With transition-state theory on rev-vdW-DF2//r²SCAN+rVV10, we obtain for the reaction O-H* + MoCp2H2 → O-MoH2(C5H5)* + CpH (MoCp2H2 = bis(cyclopentadienyl)dihydridomolybdenum) on amorphous Al2O3 with 7.2 OH per 100 Å² of surface (1.11 nm² cell, gas at 10 Pa) (remark: not checked against measurements; one patch of a glass that a learned potential made; the slab has a lower form) an Arrhenius activation energy for desorption of the gaseous product at 250 °C of 0.50 eV and a log10 k_des (k_des in s⁻¹) for the gaseous product at 250 °C of 13.0.
With transition-state theory on HSE06-D3(BJ)//r²SCAN+rVV10, we obtain for the reaction OH* + benzotriazole → C6H4N3* + H2O on amorphous SiO2 with 4.1 OH per 100 Å² of surface (1.45 nm² cell, gas at 10 Pa) (remark: not checked against measurements; one patch of a glass that a learned potential made; the slab has a lower form) an Arrhenius activation energy for desorption of the gaseous product at 250 °C of 0.45 eV and a log10 k_des (k_des in s⁻¹) for the gaseous product at 250 °C of 10.9.
With transition-state theory on optB88-vdW//r²SCAN+rVV10, we obtain for the reaction N-H* + SiMe2(nOct)(NMe2) → N-SiMe2(nOct)* + HNMe2 (SiMe2(nOct)(NMe2) = (dimethylamino)dimethyl(octyl)silane) on amorphous Si3N4 with 4.3 NH2 and 4.3 NH per 100 Å² of surface (2.33 nm² cell, gas at 10 Pa) (remark: not checked against measurements; its edge-sharing tetrahedra may be unusually reactive; one patch of a glass that a learned potential made; the slab has a lower form) an Arrhenius activation energy for desorption of the gaseous product at 250 °C of 0.50 eV and a log10 k_des (k_des in s⁻¹) for the gaseous product at 250 °C of 12.2.
With transition-state theory on HSE06-D3(BJ)//r²SCAN+rVV10, we obtain for the reaction [C2H5O]* + Hf(NMe2)4 → NMe2* + [C2H5O]Hf(NMe2)3 (Hf(NMe2)4 = tetrakis(dimethylamido)hafnium) at a full inhibitor layer of ethanol (bound by EtOH + OH* → C2H5O* + H2O; 4.1 per nm²), less one molecule per cell, on amorphous TiO2 with 4.1 OH per 100 Å² of surface (1.46 nm² cell, gas at 10 Pa) (remark: not checked against measurements; in the adsorbed product the ligand only bridges to the surface; one patch of a glass that a learned potential made; with estimated vibrations) an Arrhenius activation energy for desorption of the gaseous product at 250 °C of 1.53 eV and a log10 k_des (k_des in s⁻¹) for the gaseous product at 250 °C of 7.4.
With transition-state theory on r²SCAN+rVV10, we obtain for the reaction OH* + Hthd → thd* + H2O (Hthd = 2,2,6,6-tetramethyl-3,5-heptanedione (enol)) on amorphous HfO2 with 6.7 OH per 100 Å² of surface (2.39 nm² cell, gas at 10 Pa) (remark: not checked against measurements; one patch of a glass that a learned potential made; other bonds change too; with estimated vibrations) an Arrhenius activation energy for desorption of the gaseous product at 250 °C of 0.82 eV, a log10(A_des / s⁻¹) for the gaseous product at 250 °C of 15.7 and a log10 k_des (k_des in s⁻¹) for the gaseous product at 250 °C of 7.8.